Calculated properties

DFT (r2SCAN) gives Zr on Y's site next to interstitial H in cubic Y2O3 (Ia-3) (charge 0, on the Y site with 6 O at 2.28 Å) (remark: such values missed their lab check, which had only other elements) an initial-state Y 3d binding-energy shift from the perfect crystal (one atom 2.0 Å from the defect's centre) of 0.12 eV, an initial-state Y 3d binding-energy shift from the perfect crystal (one atom 2.5 Å from the defect's centre) of 0.03 eV, an initial-state Y 3d binding-energy shift from the perfect crystal (one atom 3.4 Å from the defect's centre) of 0.06 eV and an initial-state Y 3d binding-energy shift from the perfect crystal (one atom 4.4 Å from the defect's centre) of -0.02 eV.